DFT results

We ran EV93 on tetragonal SnGeO2 (P4/nmm) and found that its calculated largest gap near EF is 0.763 eV and its calculated energy separation between the highest filled and lowest empty states is 0.763 eV.
When a neutral Sn interstitial in SrMgAlSn2 (I-4m2) (45-atom cell) is calculated with DFT-HSE06, the near-Fermi-level density of states (DOS, window half-width ≈ 0.4 eV) is 0.290 states/eV per atom.